First-principles data

According to r2SCAN ΔSCF on r2SCAN+rVV10 geometries, a Si atom (in a molecule with no bond to the surface; bonded to 3 O and C) of intact adsorbed SiPh(OMe)3 on non-crystalline SiO$_{2}$ carrying 4.1 Si-CH$_{3}$ terminations per nm² of surface (surface concentration Γ = 0.69 nm⁻²) (remark: not checked against measurements; one small patch, and a learned potential made the glass) has a core-level Si 2p3/2 binding-energy shift (relative to Si bonded to 3 O and C in gaseous SiPh(OMe)3) of -0.68 eV, an initial-state part of the Si 2p3/2 shift (relative to Si bonded to 3 O and C in gaseous SiPh(OMe)3) of -0.06 eV and a final-state (screening) part of the Si 2p3/2 shift (relative to Si bonded to 3 O and C in gaseous SiPh(OMe)3) of -0.62 eV.
According to HSE06 on r2SCAN geometries, an H atom (neighbours Zn at 1.75 Å (which has 3 O), Zn at 1.82 Å (3 O); nearest O at 2.48 and 2.60 Å) at interstitial H (charge 0; as H on metal; nearest metals Zn at 1.7 Å, Zn at 1.8 Å, Ga at 3.1 Å, Zn at 3.4 Å and Ga at 3.6 Å) in low-density a-InGaZnO$_{4}$ model with ρ = 5.53 g·cm⁻³ (remark: a learned potential made the glass; the structure isn't a minimum in HSE06; this form is never the stable one in HSE06) has a s-orbital spin population in the atom's PAW sphere of 0.178 electrons.
At the rev-vdW-DF2 level, niobium dioxide [I4$_{1}$/a, #88] (remark: not checked against measurements) shows a ΔH$_{f}$(298 K) from Nb(s) and O$_{2}$(g, 1 bar), harmonic approximation of -2.697 eV/atom.
At the ωB97M-V//r2SCAN+rVV10 with a CCSD(T) cluster correction level, the etch step (*Si)3SiF + CF2(g) → (*Si)2SiF-CF2-*Si (CF2 inserting into the Si-Si back bond) on Si(111), with one F on each top Si atom (1.15 nm² cell) (remark: not checked against measurements) shows a pre-reaction adsorption energy, negative for a bound state of -0.16 eV and a product energy with respect to the separated reactants of -0.90 eV.